First-principles data

## SbTe (P3̄m1)
HSE06 with spin-orbit coupling results
Eg (HSE06+SOC): 0.00 eV
E_inv (HSE06, negative for inverted bands): -0.35 eV
HSE06 topological band gap: 0.00 eV

## RaZrSe3 (P63/mmc)
HSE06 with spin-orbit coupling results
Eg (HSE06+SOC): 0.00 eV
E_inv (HSE06, negative for inverted bands): 0.01 eV